DFT results

BaZn2GaGe (I4mm) was studied in r2SCAN meta-GGA, where its elastic constant (C11) equals 102 GPa, its elastic constant (C12) equals 28.5 GPa, its elastic constant (C13) equals 40.5 GPa, its elastic constant (C33) equals 88.2 GPa, its elastic constant (C44) equals 52.1 GPa and its elastic constant (C66) equals 36.3 GPa.
MoO5P (P4/n) was studied in r2SCAN+U+rVV10, where its calculated least direct gap slope with log volume equals 3.12 eV, its log moment slope with log volume equals 0.06 and its hydrostatic bulk modulus equals 59.1 GPa.
Within r2SCAN meta-GGA, In6Ni6Sr (Immm) is found to have a plasma frequency of 3.51 eV, a rms Fermi velocity of 3.82 ×10⁵ m/s, a resistivity times mean free path of 17.3 ×10⁻¹⁶ Ω m², a lowest plasma frequency of 2.55 eV, a highest plasma frequency of 4.79 eV and a resistivity times mean free path along best axis of 10.6 ×10⁻¹⁶ Ω m².
Mn3TeO8 (Cmc21) was studied in r2SCAN+U, where its largest spin moment within a sphere equals 3.32 μB and its best other order less best altermagnet equals -5.5 meV per magnetic atom.
Within HSE06 hybrid DFT, CeRbGeS4 (P2_1/m) is found to have a calculated band gap of 3.2 eV.
U3K3GeS8 (R-3m) was studied in r2SCAN+rVV10, where its magnetisation equals 0.20 T and its spin polarisation at Fermi level equals 100 %.
Within r2SCAN meta-GGA, In6La2Sr (P6/mmm) is found to have a shear modulus of 31.0 GPa, a Young's modulus of 76.6 GPa, a Poisson ratio of 0.23, a density of 6.75 g/cm³, a hydrostatic bulk modulus of 44.3 GPa and a universal anisotropy index of 1.6.
Within r2SCAN+U+rVV10, V2Te2O7F2 (P-1) is found to have a bulk over shear modulus of 1.33, a longitudinal sound speed of 4.46 km/s, a transverse sound speed of 2.73 km/s, a mean sound speed of 3.02 km/s, a Debye temperature of 385 K and a minimum lattice thermal conductivity of 1.0 W/(m K).
Ba8SbP3I4 (R-3m) was studied in r2SCAN+rVV10, where its mean Bader charge (Ba) equals 1.36 e, its mean Bader charge (Sb) equals -1.81 e, its mean Bader charge (P) equals -1.91 e and its mean Bader charge (I) equals -0.82 e.
Within r2SCAN+rVV10, lithium tetraamidoaluminate (P2_1/c) is found to have a field gradient Vzz (Li) of 0.097 ×10²¹ V/m², a field gradient's asymmetry (Li) of 0.65, a quadrupole coupling size (Li) of 0.094 MHz, a highest NQR line (Li) of 0.050 MHz, a field gradient Vzz (Al) of 0.45 ×10²¹ V/m² and a field gradient's asymmetry (Al) of 0.87.
Within r2SCAN meta-GGA, Sr2ScNbO6 (C2/m) is found to have a mean Bader charge (Sr) of 1.63 e, a mean Bader charge (Sc) of 2.10 e, a mean Bader charge (Nb) of 2.86 e and a mean Bader charge (O) of -1.37 e.
WTbO4Br (P-1) was studied in r2SCAN meta-GGA, where its electron density of states mass equals 1.6 m_e, its effective density of conduction states at 300 K equals 4.9e+19 per cm³, its distance to the next conduction band equals 0.20 eV, its hole mass equals 1.2 m_e, its hole density of states mass equals 5.7 m_e and its effective density of valence states at 300 K equals 3.4e+20 per cm³.
Al2Pt3La (P6/mmm) was studied in r2SCAN meta-GGA, where its field gradient Vzz (La) equals 2.54 ×10²¹ V/m², its field gradient's asymmetry (La) equals 0.00, its quadrupole coupling size (La) equals 12.6 MHz, its highest NQR line (La) equals 2.71 MHz, its field gradient Vzz (Al) equals -2.52 ×10²¹ V/m² and its field gradient's asymmetry (Al) equals 0.00.
Bi2PtZr3Hf3 (P-62m) was studied in r2SCAN meta-GGA, where its elastic constant (C11) equals 205 GPa, its elastic constant (C12) equals 92.2 GPa, its elastic constant (C13) equals 83.0 GPa, its elastic constant (C33) equals 175 GPa and its elastic constant (C44) equals 78.8 GPa.
ordered CdTe0.5S0.5 (P-4m2) was studied in r2SCAN+rVV10, where its mean Bader charge (Cd) equals 0.77 e, its mean Bader charge (Te) equals -0.61 e and its mean Bader charge (S) equals -0.93 e.
Cu4P3O12 (P-1) was studied in r2SCAN meta-GGA, where its electron mass (at 15° from [1−10]) equals 13 m_e and its electron mass (at 5° from [11−1]) equals 23 m_e.